We ran r2SCAN+rVV10 on polar orthorhombic (Pca21) ZrO2 with B on 6.25% of the cation sites and compensating vacancies on 1.56% of the O sites (fully relaxed, single Zr30B2O63 SQS) and found that its mean Bader charge on B atoms is 2.42 e, its mean Bader charge on Zr atoms is 2.69 e and its mean Bader charge on O atoms is -1.36 e. When tetragonal (P42/nmc) HfO2 with B on 6.25% of the cation sites and compensating vacancies on 1.56% of the O sites (stress-free, one quasi-random Hf30B2O63 cell) is calculated with r2SCAN+rVV10 (remark: the tetragonal cell is distorted, and is tetragonal only on average), the mean Bader charge on B atoms is 2.43 e, the mean Bader charge on Hf atoms is 2.73 e and the mean Bader charge on O atoms is -1.38 e. We ran r2SCAN+rVV10 on antipolar o-ZrO2 (Pbca) with 12.5% B cation substitution compensated by 3.12% vacancies on the O sublattice (fully relaxed, single Zr28B4O62 SQS) and found that its mean Bader charge on B atoms is 2.42 e, its mean Bader charge on Zr atoms is 2.69 e and its mean Bader charge on O atoms is -1.37 e.